DFT results

Q: What does r2SCAN meta-GGA give for the (010) surface of LiCu<sub>3</sub>ZnSi<sub>2</sub>S<sub>7</sub> (Cc)?
A: The surface energy is 0.56 J/m².

Q: What does the study of a defect in DD-RSH-CAM (with r2SCAN+rVV10's lattice and size correction) give for interstitial H in Ga11AlO18 (Cm)?
A: The defect's acceptor level by DD-RSH-CAM, above the valence-band top is 5.53 eV, the defect's deepest level by DD-RSH-CAM, from the nearer band edge is 0.47 eV, the interstitial hydrogen's donor level below the conduction-band bottom, by DD-RSH-CAM is 0.47 eV and the formation energy of interstitial H⁺ at the valence-band top, from H2 gas, by DD-RSH-CAM is -3.44 eV.

Task: estimate the r2SCAN+U+rVV10 result for Cu2AuO4 (C2/c).
Answer: largest atomic moment 0.55 μB, magnetisation 0.00 T and lead of parallel spins over the best other order -24.2 meV per magnetic atom

Q: What does r2SCAN+U give for Ca<sub>4</sub>Ni<sub>3</sub>Cr(P<sub>2</sub>O<sub>7</sub>)<sub>4</sub> (P1)?
A: The volume is 11.4 Å³ per atom.

Task: estimate the r2SCAN meta-GGA result for Mg2SnS4 (Pnma).
Answer: formation energy -1.16 eV per atom

Task: estimate the r2SCAN+rVV10 result for CaNb<sub>2</sub>Se<sub>4</sub> (Pbcm).
Answer: bulk modulus 75 GPa

Task: estimate the r2SCAN meta-GGA result for Sc5Pd4Pt5ZnSn4 (R3m).
Answer: net magnetic moment 0.00 μB per atom

Q: What does r2SCAN+rVV10 give for Li<sub>2</sub>CuSc<sub>2</sub>Hf<sub>6</sub>Te<sub>8</sub>Se<sub>8</sub> (P3m1) (ISPIN = 1)?
A: The volume is 26.4 Å³ per atom.

Q: What does r2SCAN+U give for InWO<sub>4</sub> (Cmmm) (remark: the magnetic order is undecided)?
A: The net magnetic moment is 0.17 μB per atom.

Task: estimate the r2SCAN+rVV10 result for half-Heusler ScPtSb (F-43m).
Answer: volume 21.1 Å³ per atom

Task: estimate the HSEsol result for AgCdGaTe3 (Cm).
Answer: net magnetic moment 0.00 μB per atom

Task: estimate the r2SCAN meta-GGA result for Ga<sub>3</sub>Al<sub>5</sub>N<sub>8</sub> (I-43m).
Answer: formation energy -1.25 eV per atom